We ran r²SCAN on a CdHg₄Se₄Te(100) slab (space group I4̄m2) (8.8 Å film) and found that its conduction band minimum below the vacuum level is 4.60 eV.
We ran rev-vdW-DF2 on a sheet of InAlS2Se (space group Cmc21) (1 layer) and found that its cleavage energy is 0.27 J/m2.
We ran r2SCAN+rVV10 on a Fe substitutional on Co in CoSi₄ (space group P3₁21) (1 in 6) and found that its DOS near E_F (about ±0.4 eV) is 0.209 states/eV per atom.
When ScTiMn₄ (space group F4̄3m) is calculated with AM05, the DOS near E_F (about ±0.4 eV) is 1.256 states/eV per atom, the spin polarization ratio near the Fermi energy is 25.76 % and the largest local magnetic moment (spin contribution) is 0.578 μ_B.
We ran HSE on a Sb substitutional on Sc in AlB2-type ScB₂ (space group P6/mmm) (1 in 8) and found that its ΔE_sub is 5.67 eV.
When Mg15AgSi8 (space group Cm) is calculated with r²SCAN, the DOS near E_F (about ±0.4 eV) is 0.216 states/eV per atom.
We ran GGA-PBEsol on CaAl3Ge (space group P1) and found that its unit cell dimension a is 4.149 Å, its b lattice parameter is 4.366 Å and its c lattice constant is 6.270 Å.
When Rh₇Co₂ (space group P3̄1m) is calculated with HSEsol (remark: not the ground state), the DOS near E_F (about ±0.4 eV) is 0.717 states/eV per atom, the spin polarization ratio near the Fermi energy is -18.18 % and the largest local magnetic moment (spin contribution) is 2.427 μ_B.